Calculated properties

Within HSE, ScInTe3 (space group R3m) is found to have a calculated lowest direct bandgap of 1.76 eV.

Within r²SCAN+U, Ca2CoTaO6 (space group P21/m) (no spin) is found to have a mean atomic volume of 11.1 A^3/atom.

ZnAl2GeN4 (space group I-42m, #121) was studied in strained cells' levels (r²SCAN, without spin-orbit coupling), where its electron deformation potential equals 6.1 eV.

Within r²SCAN, tristrontium aluminate (space group R-3m, #166) is found to have a net spin moment of 0.00 μ_B/atom.